Simulation summary

According to DFT-r2SCAN, La3PdC (C2/m) has an interband ε_2 averaged over 800–2500 nm of 28.
According to DFT-r2SCAN, N1 Sn1 Zr3 (Cmcm, #63) has an interband ε_2 averaged over 800–2500 nm of 31.
At the DFT-r2SCAN level, Si3 Zn1 Zr5 (P63/mcm, #193) shows an interband ε_2 averaged over 800–2500 nm of 27.
According to DFT-r2SCAN, Pd5Cu2Ag2 (P-1) has an interband ε_2 averaged over 800–2500 nm of 42.
At the DFT-r2SCAN level, Au1 Ga2 Pd2 (P4/mbm, #127) shows an interband ε_2 averaged over 800–2500 nm of 25.
According to DFT-r2SCAN, ScMgSb (P4/nmm) has an interband ε_2 averaged over 800–2500 nm of 7.2.
At the DFT-r2SCAN level, Ge1 In1 Pd6 Sr2 (C2/m, #12) shows an interband ε_2 averaged over 800–2500 nm of 26.
According to DFT-r2SCAN, Si3 Y2 (Imm2, #44) has an interband ε_2 averaged over 800–2500 nm of 28.
According to DFT-r2SCAN, B1 La2 Pd6 Si1 (R-3m, #166) has an interband ε_2 averaged over 800–2500 nm of 31.
According to DFT-r2SCAN, La3 N6 Nb2 (I4/mmm, #139) has an interband ε_2 averaged over 800–2500 nm of 2.0.
At the DFT-r2SCAN level, Mo1 Sn1 Ti2 (P4/mmm, #123) shows an interband ε_2 averaged over 800–2500 nm of 30.
According to DFT-r2SCAN, Th8In (I4/mmm) has an interband ε_2 averaged over 800–2500 nm of 92.
According to DFT-r2SCAN, B2 Ir3 La1 (P6/mmm, #191) has an interband ε_2 averaged over 800–2500 nm of 23.
According to DFT-r2SCAN, La2Pd5Cu2Ag (P4/mbm) has an interband ε_2 averaged over 800–2500 nm of 33.
At the DFT-r2SCAN level, Ag6AlSn (P4/mmm) shows an interband ε_2 averaged over 800–2500 nm of 32.
According to DFT-r2SCAN, Sc2ZnAl3 (Fmmm) has an interband ε_2 averaged over 800–2500 nm of 26.
At the DFT-r2SCAN level, As3 Au1 La2 Rh4 (P-4m2, #115) shows an interband ε_2 averaged over 800–2500 nm of 33.
At the DFT-r2SCAN level, Ge3 Y2 Zn6 (P-62m, #189) shows an interband ε_2 averaged over 800–2500 nm of 18.
At the DFT-r2SCAN level, La6InGa (P4/mmm) shows an interband ε_2 averaged over 800–2500 nm of 44.
According to DFT-r2SCAN, B4 La1 Rh4 (P42/n, #86) has an interband ε_2 averaged over 800–2500 nm of 29.
According to DFT-r2SCAN, Ag1 Au6 Hf1 (C2/m, #12) has an interband ε_2 averaged over 800–2500 nm of 38.
At the DFT-r2SCAN level, Al5 Ba1 Cu1 Pd1 (Imm2, #44) shows an interband ε_2 averaged over 800–2500 nm of 28.
At the DFT-r2SCAN level, Ir1 La3 Pd2 Sn3 (P-62m, #189) shows an interband ε_2 averaged over 800–2500 nm of 17.
According to DFT-r2SCAN, La3Ni2Sn4 (C2/m) has an interband ε_2 averaged over 800–2500 nm of 27.
At the DFT-r2SCAN level, Al3 Hf1 Rh4 (R-3m, #166) shows an interband ε_2 averaged over 800–2500 nm of 21.
According to r²SCAN+rVV10, Sb1 Se3 Sn1 (P21/m, #11) has an interband ε_2 averaged over 800–2500 nm of 8.6.
According to DFT-r2SCAN, Al1 Pd8 Sb2 (C2/m, #12) has an interband ε_2 averaged over 800–2500 nm of 38.
At the DFT-r2SCAN level, Ta4 Ti2 W3 (P-3m1, #164) shows an interband ε_2 averaged over 800–2500 nm of 52.
At the DFT-r2SCAN level, Ga1 Pt9 Zr2 (P4/mmm, #123) shows an interband ε_2 averaged over 800–2500 nm of 26.
According to r²SCAN+rVV10, La2AlSe (Cmcm) has an interband ε_2 averaged over 800–2500 nm of 26.
According to DFT-r2SCAN, ZrCo4Si2 (P42/mnm) has an interband ε_2 averaged over 800–2500 nm of 40.
According to DFT-r2SCAN, Al2 Mg2 Y1 (I4/mmm, #139) has an interband ε_2 averaged over 800–2500 nm of 36.